First-principles data

compound; space group; method; result
wurtzite-derived BeCN2; -; DFT-r2SCAN; "D_calc 3.32 g cm⁻³; decomposition energy ΔEd (compound minus competing phases) 127 meV per atom; cohesion energy 5.72 eV/atom"
CsLiWO4; I-4; DFT-PBE; "D_calc 4.27 g cm⁻³; decomposition energy ΔEd (compound minus competing phases) -53 meV per atom; cohesion energy 5.61 eV/atom"
MgTi2NbN5; Cm; DFT-r2SCAN; "D_calc 4.59 g cm⁻³; decomposition energy ΔEd (compound minus competing phases) 93 meV per atom; cohesion energy 5.99 eV/atom"
hexagonal CsMo3Te3; No. 176; r2SCAN+rVV10; "D_calc 6.52 g cm⁻³; cohesion energy 4.36 eV/atom"
EuNbO2N; P4/mmm; DFT-r2SCAN; "D_calc 7.38 g cm⁻³; decomposition energy ΔEd (compound minus competing phases) 63 meV per atom; cohesion energy 6.30 eV/atom; DOS(EF) 0.31 per eV per atom"
tetragonal KHg2Cl3; No. 129; r2SCAN+rVV10; "D_calc 5.60 g cm⁻³; decomposition energy ΔEd (compound minus competing phases) 83 meV per atom; cohesion energy 2.23 eV/atom"
Pb2CdF6; P-3m1; DFT-r2SCAN; "D_calc 7.45 g cm⁻³; decomposition energy ΔEd (compound minus competing phases) 19 meV per atom; cohesion energy 3.85 eV/atom"
rhombohedral Lu3Pt2; No. 148; DFT-r2SCAN; "D_calc 13.42 g cm⁻³; decomposition energy ΔEd (compound minus competing phases) 11 meV per atom; cohesion energy 6.04 eV/atom; DOS(EF) 0.93 per eV per atom"